DFT results

At the PBEsol+DMFT level, the silver cobalt fluoride AgCoF$_{4}$ [Cmmm] (remark: not the ground state; doubtful: the run may have ended in a false, metastable or unconverged electronic or spin state) shows a largest lasting moment of a d shell in the paramagnet of 2.846 μB and a largest instantaneous moment of a d shell of 2.875 μB. According to PBEsol+DMFT, a neutral oxygen-site vacancy in cubic perovskite strontium ferrate(IV) (35-atom cell) has a largest lasting moment of a d shell in the paramagnet of 4.162 μB and a largest instantaneous moment of a d shell of 4.263 μB. According to PBEsol+DMFT, the barium nickel oxide Ba$_{3}$NiO$_{4}$ [R$\bar{3}$c] has a largest lasting moment of a d shell in the paramagnet of 1.882 μB and a largest instantaneous moment of a d shell of 1.927 μB. At the PBEsol+DMFT level, the (010) surface plane of nickel silver tin antimonide Ni$_{3}$AgSn$_{2}$Sb [Cm] (8.2 Å film) shows a largest lasting moment of a d shell in the paramagnet of 0.148 μB, a largest instantaneous moment of a d shell of 0.974 μB and a mass enhancement of the quasiparticles of 1.317. At the PBEsol+DMFT level, a substitutional tantalum impurity at the vanadium site in MoVSe$_{2}$Te$_{2}$ [P3m1] (1 in 4) shows a largest lasting moment of a d shell in the paramagnet of 0.892 μB and a largest instantaneous moment of a d shell of 2.024 μB. At the PBEsol+DMFT level, the vanadium niobium oxide VNbO$_{4}$ [P2/c] shows a largest lasting moment of a d shell in the paramagnet of 1.934 μB and a largest instantaneous moment of a d shell of 2.146 μB. At the PBEsol+DMFT level, a neutral hafnium-site vacancy in manganese hafnium arsenide MnHfAs$_{2}$ [P$\bar{3}$m1] (32-atom cell) shows a largest lasting moment of a d shell in the paramagnet of 3.783 μB and a largest instantaneous moment of a d shell of 3.905 μB. According to PBEsol+DMFT, the (11$\bar{2}$0) surface plane of indium chromium oxide InCrO$_{2}$ [R$\bar{3}$m] (9.0 Å film) has a largest lasting moment of a d shell in the paramagnet of 2.922 μB and a largest instantaneous moment of a d shell of 3.068 μB. According to PBEsol+DMFT, Co4Pt3 [I4/mmm] has a largest lasting moment of a d shell in the paramagnet of 1.233 μB, a largest instantaneous moment of a d shell of 1.781 μB and a mass enhancement of the quasiparticles of 3.024. At the PBEsol+DMFT level, the manganese chromium cobalt germanide Mn$_{7}$CrCo$_{4}$Ge$_{4}$ [P$\bar{4}$3m] shows a largest lasting moment of a d shell in the paramagnet of 2.712 μB and a largest instantaneous moment of a d shell of 3.055 μB. At the PBEsol+DMFT level, a substitutional oxygen impurity at the boron site in tetragonal iron hemiboride (25% O) shows a largest lasting moment of a d shell in the paramagnet of 1.571 μB and a largest instantaneous moment of a d shell of 2.267 μB. At the PBEsol+DMFT level, the cesium sodium manganese hydride Cs$_{2}$NaMnH$_{6}$ [P$\bar{3}$m1] shows a largest lasting moment of a d shell in the paramagnet of 2.261 μB and a largest instantaneous moment of a d shell of 2.536 μB. According to PBEsol+DMFT, a substitutional zinc impurity at the manganese site in Heusler MnCo$_{2}$Ge (1 in 8) has a largest lasting moment of a d shell in the paramagnet of 3.416 μB and a largest instantaneous moment of a d shell of 3.595 μB. At the PBEsol+DMFT level, Cs4CrTe4 [I-42m] shows a largest lasting moment of a d shell in the paramagnet of 2.595 μB and a largest instantaneous moment of a d shell of 2.986 μB. At the PBEsol+DMFT level, a substitutional antimony impurity at the manganese site in θ-manganese mononitride (1 in 16) shows a largest lasting moment of a d shell in the paramagnet of 4.237 μB and a largest instantaneous moment of a d shell of 4.338 μB. According to PBEsol+DMFT, CaLa$_{2}$RhS$_{5}$O [P1] has a largest lasting moment of a d shell in the paramagnet of 0.000 μB, a largest instantaneous moment of a d shell of 1.177 μB and a mass enhancement of the quasiparticles of 1.027.